{"formula": "A15 Nb3Sn", "sg": "Pm-3n", "case": "(100) surface", "xc": "r²SCAN", "surface energy [J/m²]": 2.0}
{"formula": "orthorhombic Rb3NaTe2(101)", "sg": "Pmn21, orthorhombic", "xc": "r²SCAN", "surface energy [J/m²]": 0.2}
{"formula": "tetragonal ZrPd6Zn(100)", "sg": "P4/mmm, tetragonal", "xc": "r²SCAN", "surface energy [J/m²]": 1.6}
{"formula": "L12 Fe3Ge(110)", "xc": "r²SCAN", "surface energy [J/m²]": 2.1}
{"formula": "orthorhombic PdCd6(201)", "sg": "Cmcm, orthorhombic", "xc": "r²SCAN", "remark": "perhaps lowered by a distortion", "surface energy [J/m²]": 0.8}
{"formula": "laitakarite (Bi4Se2S)", "case": "(0001) surface", "xc": "r2SCAN+D4", "surface energy [J/m²]": 0.2}
{"formula": "hexagonal LiBa3Os2O9(11-20)", "sg": "P63/mmc, hexagonal", "xc": "r²SCAN", "surface energy [J/m²]": 0.7}
{"formula": "BiPtSe", "sg": "P213", "case": "(110) surface", "xc": "r2SCAN+rVV10", "surface energy [J/m²]": 0.8}
{"formula": "NaHgIn", "sg": "P-6m2", "case": "(10-12) surface", "xc": "r²SCAN", "surface energy [J/m²]": 0.4}
{"formula": "rock-salt GeTe(210)", "xc": "r²SCAN", "remark": "perhaps lowered by a distortion", "surface energy [J/m²]": 0.2}
{"formula": "monoclinic La4CoNi(021)", "sg": "P21/m, monoclinic", "case": "no spin", "xc": "r²SCAN", "surface energy [J/m²]": 0.8}
{"formula": "orthorhombic PbAl2S4(011)", "sg": "Cccm, orthorhombic", "xc": "r2SCAN+rVV10", "surface energy [J/m²]": 0.3}